| Compound | Symmetry | Case | Theory | Remark | Result | measured |
|---|---|---|---|---|---|---|
| sulvanite copper niobium sulfide | P-43m | $\mathrm{Cl_{S}}$, 12.5% Cl substitution | HSE06+D3(BJ) | - | calculated widest gap near the Fermi level 1.538 eV; calculated gap between filled and empty levels 0.000 eV | - |
| Li2CdPb | Fm-3m | - | DFT-PBE | doubtful | density of states within about 0.4 eV of the Fermi level 0.301 states/eV per atom | - |
| TaW3Si8 | P4/mmm | neutral C interstitial, 24-atom cell, from the pure elements | DFT-r2SCAN | - | formation energy 4.0 eV | - |
| AlNb$_{2}$O$_{8}$Sc | C222 | - | DFT-r2SCAN | - | energy of mixing from AlNbO4 and ScNbO4 in the I-4m2 structure 15.53 meV/atom | - |
| GeO$_{4}$Ti | P-42$_{1}$m | $\mathrm{Sc_{Ti}}$, 1 in every 4 substituted | DFT-r2SCAN | - | lattice constant a 4.523 Å; lattice constant c 5.947 Å; mean distance from the doped site to its 6 nearest neighbours 2.066 Å; change in volume per atom 2.297 % | - |
| AsMg$_{3}$Sb | C2/m | - | DFT-PBE | - | transverse speed of sound in a polycrystal 2.250 km/s; elastic Debye temperature 259.3 K | - |
| MoNb | Cmmm | - | PET-OMat-S (machine-learned potential) | - | formation energy -0.1 eV per atom | - |
| 3R-moly disulfide | R3m | 2D sheet, 1-layer-thick film | DFT (LDA) | - | electron affinity 4.2 eV | MoS2 (P63/mmc): electron affinity = 4 eV |
| LuRu3C | Cmmm | neutral Lu-on-Ru antisite (site 1 of 2), under +2.4% of biaxial strain in the (110) plane (on the ordered crystal's own axes), 30-atom cell | DFT-PBEsol | - | density of states within about 0.4 eV of the Fermi level 0.738 states/eV per atom | - |
| ordered Zr$_{0.5}$Ti$_{0.5}$N | P4/mmm | $\mathrm{Hf_{Zr}}$, 25% Hf substitution | DFT-PBE | - | density of states within about 0.4 eV of the Fermi level 0.440 states/eV per atom | - |
| antimony sesquioxide | Pccn | (001) slab, thickness t = 8.1 Å | DFT-PBE | - | ionization energy 5.4 eV | - |
| lithium zinc niobate | P4$_{1}$22 | neutral $\mathrm{Li_{Nb}}$, 28 atoms per supercell, pure elements as reference | MACE-MPA-0+D3(BJ) (machine-learned potential) | - | formation energy 8.2 eV | - |
| CNTi$_{2}$ | R-3m | (10-10) slab, thickness t = 4.3 Å | DFT-r2SCAN | - | work function 4.0 eV | - |
| Ag$_{3}$Cu$_{3}$Sn$_{2}$ | Pmm2 | neutral $\mathrm{Vac_{Sn}}$ (site 1 of 2), 32-atom supercell, -0.75% in-plane biaxial strain, (100)-oriented in the ordered crystal's frame, pure-element reservoirs | DFT-PBE | doubtful: it includes the strain energy of another functional's geometry | formation energy 0.6 eV | - |
| Sb2SSeTe | R3m | neutral Se vacancy, 35-atom cell | PBE+D3(BJ) | - | mean outward shift of the defect site's first shell of neighbours -0.173 Å; largest shift of a host atom 0.327 Å | - |
| orthorhombic lanthanum gallium oxide | Pnma | (100) slab, thickness t = 8.3 Å | PET-MAD-S 1.6 (machine-learned potential) | - | surface energy 1.3 J/m² | - |
| AlBN$_{2}$ | P3m1 | (11-20) slab, thickness t = 10.0 Å | PET-OMAD-S+D3(BJ) (machine-learned potential) | - | surface energy 1.4 J/m² | - |
| AlInN$_{8}$Y$_{6}$ | C2/m | neutral $\mathrm{Vac_{Y}}$ (site 3 of 3), 32 atoms per supercell, pure elements as reference | DFT-r2SCAN | doubtful: it includes the strain energy of another functional's geometry | formation energy 8.9 eV | - |
| In2TeSe | R3m | sheet, 1 layer | PW91 | - | calculated band gap 1.2 eV | - |
| Li$_{2}$NbO$_{6}$Ta | R3 | $\mathrm{Hg_{Li}}$ (site 2 of 2), 1 in every 8 substituted | DFT-r2SCAN | doubtful: it includes the strain energy of another functional's geometry | substitution energy 6.1 eV | - |
| CoGe$_{2}$Ni | Pmc2$_{1}$ | (010) slab, thickness t = 6.0 Å | DFT (LDA) | doubtful: it includes the strain energy of another functional's geometry | surface energy 2.2 J/m² | - |
| In$_{3}$NPSb | P3m1 | - | DFT-PBEsol | - | bulk modulus 62 GPa | - |
| Cd$_{2}$MgO$_{6}$Zn$_{3}$ | Pm | - | DFT-PBE | doubtful: the gap is so narrow that the bands may be inverted | electron effective mass 0.15 electron masses | - |
| ThCr2Si2-type As$_{2}$BaRh$_{2}$ | - | - | rev-vdW-DF2 | - | formation energy -0.7 eV per atom | - |
| Cr23C6-type B$_{6}$Co$_{23}$ | - | $\mathrm{Fe_{Co}}$ (next to 4 Co), 1 in every 23 substituted | MACE-MPA-0 (machine-learned potential) | - | substitution energy -0.4 eV | - |
| indium(II) telluride | P6$_{3}$/mmc | (10-10) slab, thickness t = 11.2 Å | DFT-PBE | - | work function 4.6 eV | - |
| NbRu$_{2}$Ti | Fm-3m | $\mathrm{Fe_{Ru}}$, 1 in every 16 substituted | DFT-PBE | - | net spin moment of the cell 2.229 μB; largest spin moment on one atom 1.977 μB | - |
| tetragonal hafnium(IV) oxide | - | (100) slab, thickness t = 16.0 Å | DFT-PBE | - | electron affinity 1.8 eV | HfO2 (phase not stated): electron affinity = 2.7 eV |
| CSi$_{3}$Sn$_{2}$ | P3m1 | neutral $\mathrm{C_{Si}}$ (next to 1 C), 24 atoms per supercell, pure elements as reference | DFT-PBEsol | - | formation energy 2.1 eV | - |
| PtCu4 | R-3m | - | DFT-PBEsol | - | formation energy 0.0 eV per atom | - |
| CrP$_{2}$Se$_{8}$V | C2 | 2D sheet, 1-layer-thick film | r2SCAN+rVV10 | - | ionization energy 5.4 eV | - |
| GeHf$_{2}$O$_{8}$Si | I-4 | - | SevenNet-l3i5+D3(BJ) (machine-learned potential) | - | elastic constant C44 77.84 GPa; highest zone-centre vibration of the computed cell 828.7 cm⁻¹; Poisson's ratio (Hill average) 0.325; longitudinal speed of sound in a polycrystal 6.684 km/s; transverse speed of sound in a polycrystal 3.404 km/s; elastic Debye temperature 526.0 K | - |